{"formula": "undercoordinated Si site (three C neighbors, one dangling bond) to which H has been added near the boundary between SiO2 and 4H-SiC(1-100)", "case": "Δz = 0.4 Å into 4H-SiC from interface 2", "xc": "r²SCAN", "remark": "one site in one model; a lower structure may be missing; the same calculation in HSE06 missed its lab check", "binding energy (positive if bound) relative to interstitial H 2.9 Å into the 4H-SiC (Fermi level at the VBM of 4H-SiC) [eV]": 0.27, "binding energy (positive if bound) relative to interstitial H 2.9 Å into the 4H-SiC (Fermi level at mid-gap of 4H-SiC) [eV]": 2.87, "binding energy (positive if bound) relative to interstitial H 2.9 Å into the 4H-SiC (Fermi level at the CBM of 4H-SiC) [eV]": 2.53}